Pt3Co2Fe in Cm, monoclinic / PBEsol / density of states within about 0.4 eV of the Fermi energy 1.080 states/eV per atom / DOS spin polarization near E_F -48.17 % / largest single-site spin moment (m_max) 2.809 μ_B
NiTa2Si2(100) surface in C2/m, monoclinic, 8.3 Å slab / r2SCAN+rVV10 / E_vac − E_F 4.52 eV
Zn5Cd3S2Se4Te2 in Cm / Stillinger-Weber (force field) / volume per atom 25.2 Å³ per atom
GaLa3O in C2/m, monoclinic / r2SCAN+D3(BJ)-ATM / heat of formation -1.46 eV per atom
TiWSi2C4(11-20) surface in P3m1, trigonal, 6.3 Å slab / HSE06 (remark: doubtful: it includes the strain energy of another functional's geometry) / E_surf 2.16 J/m^2
ordered Mg0.5Cd0.5S(100) surface in P-4m2, tetragonal, 14.2 Å slab / HISS / ionization energy 7.08 eV
ordered InSe0.625S0.375 in Cm, monoclinic / r2SCAN+D3(BJ) / volume per atom 28.5 Å³ per atom
ordered BaTe0.75Se0.25 in Im-3m, cubic / PET-OMAD-S (machine-learned potential) / θ_D from the mean sound velocity 171.6 K
MnS2O6F2 in P-3, sheet, 2 layers / r2SCAN+D3(BJ) / largest single-site spin moment (m_max) 4.445 μ_B
PtPdGe in P31m, trigonal, Ga substitutional on Ge (next to 6 Pd and 3 Pt), 1/9 substitution / r²SCAN / substitution energy -0.35 eV
Pt2TaSSe5 in P3m1, trigonal, neutral vacancy on the Pt sublattice (next to 3 S and 3 Se), 36 atoms per supercell / rVV10 / density of states within about 0.4 eV of the Fermi energy 0.523 states/eV per atom
WB4 (tungsten tetraboride) in P6_3/mmc, hexagonal, (10-10) facet, 10.2 Å slab / r²SCAN / E_vac − E_F 5.38 eV
Al3PdIr2Zr3 in P-62m, hexagonal / TM / density of states within about 0.4 eV of the Fermi energy 0.442 states/eV per atom
CaI2 (calcium diiodide) in R-3m, rhombohedral, Se substitutional on I, 1/24 substitution / rVV10 / net spin magnetic moment per cell 1 μ_B
ordered Ba0.2Ca0.8Pd in P4/mmm, tetragonal, Pt substitutional on Pd (13-fold site), 1/20 substitution / r²SCAN / density of states within about 0.4 eV of the Fermi energy 0.328 states/eV per atom
Y3CBi in P4/mbm, (100) surface, 10.3 Å film / PBEsol / E_surf 1.15 J/m^2